First-principles data

According to r²SCAN+rVV10, the GaN(0001) surface precovered with 3/4 ML OH and 1/4 ML H₂O atop Ga, with 1.9 HF per nm² then adsorbed (simulation cell with a 1.05 nm² cross-section parallel to the surface) (remark: the polar slab has an unscreened field; the starting surface has a lower form) has a q_Ga from Bader analysis before modification, averaged over surface Ga that will bond to 1 added F of 1.74 e, a q_Ga from Bader analysis, averaged over surface Ga with 1 bonded added F, after modification of 1.78 e, an average initial length of the Ga–N back bonds left unbroken by the modification, for surface Ga atoms that bond to 1 added F of 1.949 Å and an avg. Ga-N back bond length, modified surface, intact bonds, surface Ga with 1 added F of 1.932 Å.

At the r²SCAN+rVV10 level, F-adsorbed monolayer MoS₂ at a coverage of 11.5 F nm⁻² (simulation cell with a 1.40 nm² cross-section parallel to the surface) (remark: a rebuilt layer, which a real surface needn't reach; its electronic state is in doubt) shows a q_Mo from Bader analysis before modification, averaged over surface Mo that will bond to 2 added F of 1.33 e, a q_Mo from Bader analysis, averaged over surface Mo with 2 bonded added F, after modification of 1.67 e, an average initial length of the Mo–S back bonds left unbroken by the modification, for surface Mo atoms that bond to 2 added F of 2.403 Å and an avg. Mo-S back bond length, modified surface, intact bonds, surface Mo with 2 added F of 2.362 Å.

According to r²SCAN+rVV10, initially bare a-HfO₂ with 7.5 HF adsorbed per nm² (simulation cell with a 1.20 nm² cross-section parallel to the surface) (remark: a rebuilt layer, which a real surface needn't reach; one patch of a glass that a learned potential made) has an average Bader charge before modification on lifted surface Hf bonded to 4 added F of 2.66 e, a final mean Bader charge on lifted surface Hf with 4 bonds to added F of 2.85 e, an average length on the unmodified surface of the back bonds to O that stay intact, for surface Hf later lifted and bonded to 4 added F of 1.999 Å and an average post-modification Hf–O bond distance over the unbroken backbonds of lifted surface Hf coordinated to 4 added F of 2.200 Å.

At the r²SCAN+rVV10 level, the (0001) surface of β-Si₃N₄ carrying 6.0 fluorine atoms and 6.0 NH groups per nm², following HF adsorption to a coverage of 1.3 nm⁻² (simulation cell with a 1.50 nm² cross-section parallel to the surface) (remark: a rebuilt layer, which a real surface needn't reach) shows an average Bader charge before modification on lifted surface Si bonded to 1 added F of 3.27 e, a final mean Bader charge on lifted surface Si with 1 bonds to added F of 3.30 e, an average length on the unmodified surface of the back bonds to N that stay intact, for surface Si later lifted and bonded to 1 added F of 1.704 Å and an average post-modification Si–N bond distance over the unbroken backbonds of lifted surface Si coordinated to 1 added F of 1.703 Å.

At the r²SCAN+rVV10 level, initially bare Pt(111), after adsorbing 7.5 H per nm² (0.80 nm² cell) (remark: r2SCAN+rVV10's magnetism here may be an artefact) shows a q_Pt from Bader analysis before modification, averaged over surface Pt that will bond to 1 added H of -0.05 e, a q_Pt from Bader analysis, averaged over surface Pt with 1 bonded added H, after modification of -0.01 e, a starting mean length of the surviving Pt–Pt back bonds at surface Pt to which 1 added H will be bonded of 2.782 Å and a ⟨d(Pt–Pt)⟩ of the intact back bonds after modification for surface Pt bonded to 1 of the added H atoms of 2.795 Å.

At the r²SCAN+rVV10 level, 4H-SiC(0001), with one H on each top Si atom, after adsorbing 4.1 H per nm² (simulation cell with a 0.98 nm² cross-section parallel to the surface) (remark: a rebuilt layer, which a real surface needn't reach; on the hexagonally stacked one of this polytype's two terraces) shows an average Bader charge before modification on lifted surface C bonded to 2 added H of -2.89 e, a final mean Bader charge on lifted surface C with 2 bonds to added H of -0.75 e, an average length on the unmodified surface of the back bonds to Si that stay intact, for surface C later lifted and bonded to 2 added H of 1.879 Å and an average post-modification C–Si bond distance over the unbroken backbonds of lifted surface C coordinated to 2 added H of 1.875 Å.

According to r²SCAN+rVV10, (111)-oriented bixbyite In₂O₃ with 0.6 oxygen atoms per nm² of its clean surface exchanged for fluorine at 2 F per O (simulation cell with a 1.78 nm² cross-section parallel to the surface) has a q_In from Bader analysis before modification, averaged over surface In that will bond to 1 added F of 1.93 e, a q_In from Bader analysis, averaged over surface In with 1 bonded added F, after modification of 1.97 e, an average initial length of the In–O back bonds left unbroken by the modification, for surface In atoms that bond to 1 added F of 2.204 Å and an avg. In-O back bond length, modified surface, intact bonds, surface In with 1 added F of 2.184 Å.

According to r²SCAN+rVV10, initially clean Cu(111) after adsorption of 13.7 F atoms per nm² (simulation cell with a 0.66 nm² cross-section parallel to the surface) (remark: a rebuilt layer, which a real surface needn't reach) has an average Bader charge before modification on lifted surface Cu bonded to 5 added F of -0.03 e, a final mean Bader charge on lifted surface Cu with 5 bonds to added F of 1.35 e, an avg. d(Cu–Cu) of intact backbonds before modification (lifted surface Cu bound to 5 added F) of 2.517 Å and an average length of the intact Cu–Cu back bonds after surface modification, for a lifted surface Cu bonded to 5 added F of 3.093 Å.

According to r²SCAN+rVV10, initially bare Ge(100), with buckled dimers (p(2×2)), after adsorbing 12.5 Cl per nm² (1.28 nm² cell) (remark: a rebuilt layer, which a real surface needn't reach) has a q_Ge from Bader analysis before modification, averaged over surface Ge that will bond to 1 added Cl of 0.00 e, a q_Ge from Bader analysis, averaged over surface Ge with 1 bonded added Cl, after modification of 0.49 e, a starting mean length of the surviving Ge–Ge back bonds at surface Ge to which 1 added Cl will be bonded of 2.495 Å and a ⟨d(Ge–Ge)⟩ of the intact back bonds after modification for surface Ge bonded to 1 of the added Cl atoms of 2.464 Å.

According to r²SCAN+rVV10, the AlN(0001) surface precovered with 3/4 ML NH₂ and 1/4 ML NH₃ atop Al, with 1.0 HF per nm² then adsorbed (simulation cell with a 1.00 nm² cross-section parallel to the surface) (remark: the polar slab has an unscreened field) has a q_N from Bader analysis before modification, averaged over surface N that will bond to 1 added H of -1.53 e and a q_N from Bader analysis, averaged over surface N with 1 bonded added H, after modification of -1.46 e.

At the r²SCAN+rVV10 level, OH-terminated a-Al₂O₃ (rearranged) after substitution of F for 5.4 OH per nm² (simulation cell with a 1.11 nm² cross-section parallel to the surface) (remark: a rebuilt layer, which a real surface needn't reach; one patch of a glass that a learned potential made) shows a q_Al from Bader analysis before modification, averaged over surface Al that will bond to 1 added F of 2.58 e, a q_Al from Bader analysis, averaged over surface Al with 1 bonded added F, after modification of 2.59 e, an average initial length of the Al–O back bonds left unbroken by the modification, for surface Al atoms that bond to 1 added F of 1.832 Å and an avg. Al-O back bond length, modified surface, intact bonds, surface Al with 1 added F of 1.819 Å.

According to r²SCAN+rVV10, Si(111) with one H on every top Si atom after H→F exchange of 7.8 per nm² (simulation cell with a 1.15 nm² cross-section parallel to the surface) has a q_Si from Bader analysis before modification, averaged over surface Si that will bond to 1 added F of 0.67 e, a q_Si from Bader analysis, averaged over surface Si with 1 bonded added F, after modification of 0.88 e, a starting mean length of the surviving Si–Si back bonds at surface Si to which 1 added F will be bonded of 2.346 Å and a ⟨d(Si–Si)⟩ of the intact back bonds after modification for surface Si bonded to 1 of the added F atoms of 2.344 Å.

According to r²SCAN+rVV10, a rearranged form of amorphous InGaZnO4 with OH, after replacing 3.4 OH per nm² by Br (1.16 nm² cell) (remark: a rebuilt layer, which a real surface needn't reach; one patch of a glass that a learned potential made) has a q_Zn from Bader analysis before modification, averaged over surface Zn that will bond to 1 added Br of 1.33 e, a q_Zn from Bader analysis, averaged over surface Zn with 1 bonded added Br, after modification of 1.24 e, an average initial length of the Zn–O back bonds left unbroken by the modification, for surface Zn atoms that bond to 1 added Br of 1.977 Å and an avg. Zn-O back bond length, modified surface, intact bonds, surface Zn with 1 added Br of 1.947 Å.

According to r²SCAN+rVV10, the reconstructed clean β-Ga₂O₃(010) surface after adsorption of 15.3 HCl molecules per nm² (simulation cell with a 1.37 nm² cross-section parallel to the surface) (remark: a rebuilt layer, which a real surface needn't reach) has an average Bader charge before modification on lifted surface O bonded to 3 added H of -1.21 e and a final mean Bader charge on lifted surface O with 3 bonds to added H of -1.20 e.

At the r²SCAN+rVV10 level, hydroxylated MgO(111), with 13.1 bridging OH per nm², after replacing 9.8 OH per nm² by Cl (0.92 nm² cell) (remark: a rebuilt layer, which a real surface needn't reach; this coverage is unstable against its neighbours, or a lower structure was missed) shows an average Bader charge before modification on lifted surface Mg bonded to 5 added Cl of 1.75 e and a final mean Bader charge on lifted surface Mg with 5 bonds to added Cl of 1.73 e.

According to r²SCAN+rVV10, a rearranged form of bare C54-TiSi2(001), after adsorbing 7.7 Cl per nm² (simulation cell with a 1.57 nm² cross-section parallel to the surface) (remark: a rebuilt layer, which a real surface needn't reach) has a q_Ti from Bader analysis before modification, averaged over surface Ti that will bond to 1 added Cl of 1.24 e, a q_Ti from Bader analysis, averaged over surface Ti with 1 bonded added Cl, after modification of 1.43 e, a ⟨d⟩ before modification (intact back bonds to Si and Ti, surface Ti receiving 1 added Cl) of 2.631 Å and an average length of intact back bonds to Si and Ti after modification, for surface Ti bonded to 1 added Cl of 2.742 Å.